Calculations on atomic S on the Si-terminated hexagonal MoSi2(10-11) surface (sulfur coverage of 1.4 nm⁻², most stable position) with rev-vdW-DF2 yield a ν_min(S) (lowest of 3 modes, fixed host) of 199 1/cm, a frequency ν of the second stiffest of the three localized S modes with the host held fixed of 245 1/cm and a frequency ν of the stiffest of the three localized S modes with the host held fixed of 311 1/cm.